Calculated properties

* zinc-blende InP (F-43m), N on P's site next to a vacancy of In, charge -2, spin 1/2, about Cs symmetry, nucleus: P with 3 In at 2.52 to 2.53 Å, 3.99 Å from the atom with the most spin, mean of 2 alike: HSE06 integrated spin magnetization in the atom's Voronoi volume 0.021 electrons, l = 0 projected spin population in the atom's PAW sphere 0.004 electrons, site-projected net spin of p character (PAW sphere) 0.009 electrons
* clean GaN(10-10) surface, ordered monolayer of the phosphonic acid C11H25O4P (R-PO(OH)2 → RPO3H* + H*, R = 11-hydroxyundecyl, H* on a surface anion), areal density 2.43 nm⁻², 2-molecule supercell: r²SCAN+rVV10 on rev-vdW-DF2 geometries (remark: not checked against measurements; protons moved, so the layer isn't quite the equation's product) ΔE_rxn per molecule (vs uncoated surface + gas, negative if favourable) -6.33 eV
* gaseous Zn(dmp)2⁺, doublet, cation of: bis(3-dimethylaminopropyl)zinc: ωB97X-D3(BJ) Hirshfeld atomic charge of Zn 0.45 e, least positive Hirshfeld charge on one 3-dimethylaminopropyl ligand 0.08 e, most positive Hirshfeld charge on one 3-dimethylaminopropyl ligand 0.47 e, Hirshfeld ρ_s(Zn) 0.10, lowest Hirshfeld spin population on one 3-dimethylaminopropyl ligand 0.08, highest Hirshfeld spin population on one 3-dimethylaminopropyl ligand 0.82
* defect complex V_O + 2 H near the heterointerface of an amorphous HfO2 film on amorphous SiO2, in the amorphous SiO2, 1.5 Å away from interface 1: HSE06 (remark: one site in one model; shallow levels aren't counted; the passivant doesn't stay bonded at the defect; includes a wider rearrangement of the stack; its depth differs with its charge) equilibrium charge state for E_F = E_VBM of a-HfO2 4 e, thermodynamically stable charge state for E_F at the a-HfO2 CBM 0.00 e
* amorphous In-Ga-O with In:Ga = 1:1, O atom (neighbours Ga at 1.84 Å (which has 4 O), Ga at 1.85 Å (4 O), In at 2.20 Å (6 O)), defect-free, melt-quenched sample 6: r²SCAN (remark: not checked against measurements; a learned potential made the glass) O 1s BE shift (initial state only) vs. mean O BE of the defect-free film -0.43 eV
* rhombohedral perovskite LaAlO3, defect pair of a H interstitial and Mg on the Al site, ground-state configuration in each charge state: r²SCAN (remark: rough, as the host's stress is far from linear; not checked against measurements) pressure coefficient of ε(0/-2) − E_V 15 meV/GPa, pressure coefficient of the depth of the (0/-2) charge transition level below the conduction band edge -21 meV/GPa
* diamond-cubic Ge, defect pair of N at a substitutional site and Al at a substitutional site, net magnetization 0 μB (q = 0), 1 μB (q = -1): r²SCAN (remark: one charge is never the lowest (negative U); from an extrapolated curve; such values missed their lab check) Franck–Condon relaxation energy in charge state -1 after a vertical transition from charge state 0 0.20 eV, electron–phonon coupling strength (Huang–Rhys factor) in charge state -1, from the geometry of charge state 0 18
* reaction Al(N(CH3)2)2(dmap)* → Al(N(CH3)2)2* + dmap* on Al-terminated NiAl(100), dmap: 1-dimethylamino-2-propoxide: optB88-vdW//rev-vdW-DF2 (remark: the same calculation in rev-vdW-DF2 missed its lab check) activation barrier relative to the adsorbed reactant 0.42 eV, TS energy vs. gas-phase reactant -3.06 eV
* amorphous SiO2 of low density, reaction Si-O + NH3 → Si-NH2 + H-O of one molecule with one Si-O bond, mean over 3 typical bonds: rev-vdW-DF2 on r²SCAN+rVV10 geometries (remark: barely checked against measurements; the glass is a bond-switching model; probably about 0.2 eV too low, to judge by coupled cluster on molecules) TS energy (relative to the isolated molecule and bare glass) 1.70 eV
* aqueous [Fe(C2H3O2)(OH)(H2O)4], octahedral, quintet, ligand bound by 1 carboxyl O; ligand, in any protonation state: acetate: ωB97M-V/SMD//B3LYP-D4 with no outer waters Fe IAO atomic charge 1.39 e, net IAO charge of the acetate ligand -0.77 e, hydroxide ligand IAO charge -0.79 e, IAO group charge averaged over the water ligands 0.04 e, intrinsic atomic orbital (IAO) charge of the most positive hydrogen 0.426 e, integrated spin density on Fe 3.77
* Si(110), with one H on each top Si atom, etch step (*Si)(*SiH)Si(OH)2 + HF(g) → (*Si)SiF(OH)2 + *SiH2 (HF breaking the Si-Si chain bond; once the site has reacted with 1 H2O), 1.25 nm² cell: r²SCAN+rVV10 zero-point vibrational energy (ZPVE) correction to the barrier height from the adsorbed state -0.16 eV, ΔZPE (separated reactants → TS) -0.07 eV, ΔZPE for reactant adsorption 0.09 eV, ZPE correction to ΔE_rxn (product relative to separated reactants) 0.04 eV
* rutile GeO2, clean (110) surface, ordered monolayer of the phosphonic acid C18H39O3P (R-PO(OH)2 → RPO3H* + H*, R = octadecyl, H* on a surface anion), areal density 2.8 nm⁻², 1-molecule supercell: optB88-vdW on rev-vdW-DF2 geometries (remark: not checked against measurements; sensitive to the slab's thickness) ΔE_rxn per molecule (vs uncoated surface + gas, negative if favourable) -5.07 eV
* molybdenite (MoS2) (#194), defect pair of O on the S site and F on the S site, 2H polytype, lattice parameters from experiment, C3v defect in the +1 charge state: PBEsol average distance between the defect O atom and 3 neighboring Mo atoms 2.032 angstrom, average distance between the defect F atom and 3 neighboring Mo atoms 2.213 angstrom
* c-BN, defect pair of Mg on the B site and C on the N site, charge +1, spin 1/2, about C1 symmetry, nucleus: N with 3 B at 1.50 to 1.52 Å and 1 Mg at 1.86 Å, 2.91 Å from the atom with the most spin: HSE06 (remark: probably depends on the cell's size) ¹⁴N isotropic hyperfine coupling constant 2.51 MHz, ¹⁴N dipolar HFCC A_dip (A∥ = A_iso + 2A_dip) 3.83 MHz, ¹⁴N NQCC -2.52 MHz, electric field gradient asymmetry parameter 0.13, integrated spin magnetization in the atom's Voronoi volume 0.063 electrons, l = 0 projected spin population in the atom's PAW sphere 0.002 electrons
* palladium ad-atom on a free-standing GaS sheet one layer thick: r²SCAN+rVV10 (remark: the same atoms are lower as another defect; such values missed their lab check) acceptor ionization energy (0/-) 2.46 eV, charge-state transition level (0/-) under the CBM 0.35 eV, (0/-1) transition level referenced to vacuum -4.04 eV
* gaseous ScOBr, name: bromooxoscandium: G0W0@ωB97X-D3(BJ)//ωB97X-D3(BJ) (remark: not checked against measurements) IE of occupied level 1, numbered from the top with degenerate levels merged 10.0 eV, IE of occupied level 2, numbered from the top with degenerate levels merged 10.3 eV, IE of occupied level 3, numbered from the top with degenerate levels merged 10.6 eV, IE of occupied level 4, numbered from the top with degenerate levels merged 11.0 eV, IE of occupied level 5, numbered from the top with degenerate levels merged 11.5 eV, IE of occupied level 6, numbered from the top with degenerate levels merged 22.6 eV
* La-substituted Pbca Hf0.5Zr0.5O2 (antipolar orthorhombic), La/(all cations) = 12.5%, compensating O vacancy site fraction = 3.12%, film constrained in plane to the (111) net of the polar phase, biaxially strained by -2%, own lowest-energy orientation, alloy modeled by one Hf14Zr14La4O62 SQS: r²SCAN+rVV10 (remark: not checked against measurements) shortest edge length of the pseudo-cubic unit cell 5.038 angstrom, intermediate pseudocubic lattice constant 5.142 angstrom, largest pseudocubic lattice parameter 5.260 angstrom
* wurtzite AlN co-doped with Mg (16.7% of cation sites) and Zr (16.7% of cation sites), (0001) thin film, 0% epitaxial strain, one Al32Mg8Zr8N48 SQS supercell, lowest unconstrained path found for ferroelectric switching of 48 f.u.: r²SCAN+rVV10 transition-state volume per cation 23.09 Å3, c/a ratio at the transition state 1.563, calculated energy gap (at the transition state) 2.2 eV
* amorphous InGaZnO_x (In/Ga/Zn molar ratio 5/1/3), In atom (neighbours O at 2.02, 2.09, 2.24 and 2.28 Å; nearest metal Zn at 3.17 Å; 1.91 Å from the defect) at an O vacancy with one H 2.3 Å away (charge 0; as H on metal; the missing O was bonded to 3 In and 1 Zn; the metals nearest to the vacant site are In at 1.9 Å, In at 2.0 Å, In at 2.7 Å, Zn at 2.7 Å and In at 3.4 Å): HSE06 on r²SCAN geometries (remark: not checked against measurements; a learned potential made the glass; the structure isn't a minimum in HSE06; this method's Ga and In couplings were 30 to 70% too small in two measured radicals; the isotropic part lacks core polarization; this form is never the stable one in HSE06) a_iso(¹¹⁵In) 1304 MHz, principal value of A(¹¹⁵In) with the smallest magnitude 1239 MHz, principal hyperfine parameter A_ii of ¹¹⁵In (second largest in magnitude) 1244 MHz, principal value of A(¹¹⁵In) with the largest magnitude 1429 MHz
* Nb in place of one Ni atom 1.7 Å below the ferromagnetic Ni(100) surface: rev-vdW-DF2 height of Nb relative to the top atomic plane of the clean surface -1.58 angstrom, deviation of the niobium atom from the regular lattice position 0.11 angstrom, r(Nb–nearest Ni) 2.48 angstrom, net charge on niobium (Bader partitioning) 1.19 e, ΔM_slab -4.5 Bohr magnetons, maximum displacement of the host atoms 0.14 angstrom
* reactant complex of the gas-phase ligand exchange Cu(iPr-amd) + SiH2Cl2 → CuH + SiHCl2N(C(CH3)(NCH(CH3)2))(CH(CH3)2), singlet; iPr-amd: N,N'-diisopropylacetamidinate: ωB97X-D3(BJ) entropy change from the isolated reactants at 298 K and 1 bar -191.9 J/(mol K), d(Cu–Cl) of the additional bond between the reactants 2.20 angstrom, Mayer bond order of the extra copper–chlorine bond connecting the two reactant fragments 0.59, total Hirshfeld charge of the reactant 1 fragment 0.33 e
* interstitial Re in amorphous Ru80P20, atom relaxed after insertion at the largest voids, unweighted mean over sites: r²SCAN (remark: a learned potential made the glass) net Bader charge on Re in the relaxed resting position 0.46 e, V_B(Re), relaxed site 13.8 Å3, μ(Re) at the equilibrium site 0 Bohr magnetons, relaxed NN distance around Re 2.44 angstrom
* hydroxylated monoclinic HfO2(-111), with 2.3 terminal OH and 2.3 bridging OH per nm², C atom (in C13H17HfO; bonded to H, 2 C and Hf; one of 8 alike) of the adsorbed product of the step O-H* + Hf(MeCp)2Me(OMe) → O-Hf(MeCp)2(OMe)* + CH4, coverage 0.76 per nm²: r²SCAN ΔSCF on r²SCAN+rVV10 geometries (remark: not checked against measurements; the product may have lower forms) core-level C 1s binding-energy shift (relative to C bonded to H, 2 C and Hf in gaseous Hf(MeCp)2Me(OMe), a mean over 4 such atoms) -0.04 eV, initial-state part of the C 1s shift (relative to C bonded to H, 2 C and Hf in gaseous Hf(MeCp)2Me(OMe), a mean over 4 such atoms) 0.85 eV, final-state (screening) part of the C 1s shift (relative to C bonded to H, 2 C and Hf in gaseous Hf(MeCp)2Me(OMe), a mean over 4 such atoms) -0.89 eV
* free-standing Hf0.5Zr0.5O2 slab (parent phase: polar orthorhombic Pca21, orientation: (011), cation layers: 8), P ∥ c, alternating Hf/Zr planes, 3 NH3(ads)/37 Å² on each face: PBEsol on r²SCAN+rVV10 geometries (remark: not checked against measurements; includes the effect of the field from its faces' net charge; the bare film is only metastable; it may have no barrier to the lower form; only metastable) average adsorption energy E_ads per NH3 molecule, referenced to the clean slab (negative if favourable) -0.973 eV
* CF3CHO/Ir(100) adsorption system: detailed balance with unit sticking on r²SCAN+rVV10//rev-vdW-DF2 (remark: the same calculation in rev-vdW-DF2 missed its lab check on binding energies) common logarithm of the desorption rate coefficient k_des in s⁻¹ at 200 °C -1.1, common logarithm of the desorption rate coefficient k_des in s⁻¹ at 300 °C 2.3, common logarithm of the desorption rate coefficient k_des in s⁻¹ at 400 °C 4.7
* an O dangling bond (backed by one Si) with added H near the interface of SiO2 on 3C-SiC(001), 3.6 Å into the amorphous SiO2 from interface 1: HSE06 (remark: one site in one model) net spin polarization N↑ − N↓ in charge state 0 0.00 Bohr magnetons
* amorphous Ga-Zn-O with Ga:Zn = 2:1, Zn atom (bonded to 4 O; 3.97 Å from the defect) at an O vacancy holding one H (charge +1; as H on metal; the missing O was bonded to 2 Ga and 1 Zn; nearest metals Ga at 1.7 Å, Zn at 2.0 Å, Ga at 2.5 Å, Zn at 2.9 Å and Ga at 3.1 Å): HSE06 on r²SCAN geometries (remark: such values missed their lab check; a learned potential made the glass; includes a lasting rearrangement of the glass; the sign means little, as η is near 1) nuclear quadrupole coupling constant C_Q of ⁶⁷Zn -21.2 MHz
* interstitial H in amorphous In-Ga-Sn-O with an In:Ga:Sn atomic ratio of 1:1:1, mean over sites, Fermi level at the conduction band minimum, against ½H2: HSE06 (relaxed in HSE06) (remark: a learned potential made the glass; not checked against measurements) E^f (q = +1) -0.99 eV, defect formation energy for q = -1, with only the hydride counted at q = -1 1.37 eV
* TaAl3 (#139), D0_22, uniaxial-strain loading perpendicular to (110), no lateral relaxation: r²SCAN (remark: not checked against measurements) ideal strength with lateral strains fixed at zero (first peak in true stress) 27.6 GPa, engineering tensile strain at peak stress 21 %, ideal strength divided by the uniaxial-strain modulus 0.082
* amorphous In-Ga-Zn oxide (In:Ga:Zn = 1:3:2), Zn atom (bonded to 4 O; 3.73 Å from the defect) at an O vacancy (charge 0; the missing O was bonded to 2 In and 1 Ga; nearest metals In at 1.3 Å, In at 1.8 Å, Ga at 2.9 Å, Zn at 3.3 Å and Zn at 3.5 Å): r²SCAN (remark: such values missed their lab check; a learned potential made the glass) nuclear quadrupole coupling constant C_Q of ⁶⁷Zn 28.1 MHz, quadrupolar asymmetry parameter η_Q 0.64
* MgF2(110), ligand transfer F* + Ga(CH3)3 → CH3* + GaF(CH3)2, which hands CH3 to a top Mg atom (originally bonded to 5 F), 1.58 nm² supercell: HSE06-D3(BJ)//r²SCAN+rVV10 (remark: not checked against measurements; the ligand ends on another atom) E_rxn, isolated reactants to isolated products 1.61 eV
* amorphous InGaZnO_x (In/Ga/Zn molar ratio 1/4/1), O atom (bonded to 3 Ga; 3.13 Å from the defect) at interstitial H (charge -1; as a hydroxyl; nearest metals Zn at 2.7 Å, In at 2.7 Å, In at 3.1 Å, Zn at 3.2 Å and Ga at 3.3 Å): r²SCAN (remark: such values missed their lab check; a learned potential made the glass; metals trap two of the electrons, and in HSE06 such forms are almost never as stable as charge +1) ¹⁷O C_Q 5.53 MHz, quadrupolar asymmetry parameter η_Q 0.42